Calculated properties

| compound | space group | case | functional | remark | result | experiment |
|---|---|---|---|---|---|---|
| V2SiGe | Pmmm | - | PBE | doubtful: it includes the strain energy of another functional's geometry | ΔH_f -0.18 eV/atom | - |
| Pb3Si | P-4m2 | - | r2SCAN | - | density of states N(E) averaged over approximately E_F ± 0.2 eV 0.224 states/eV per atom; average Fermi velocity 6.674 10⁵ m/s | - |
| In3Ga2AlN6 | P3m1 | +3% shear strain between [11-20] and [1-100] | PBEsol | doubtful: the differences between the cells may be largely numerical noise or rounding | hole eff. mass (directional harmonic avg.) 0.228 m_0 | - |
| B1 InN | - | input structure: Cmcm, No. 63 | PBE | - | volumetric mass density 8.245 g/cc; average distance from each atom to its closest neighbor 2.350 Å; length of lattice vector a 4.699 Å; minimum nearest-neighbour distance for In 2.350 Å | InN (P63mc): density 6.81 g/cm³ (298 K) |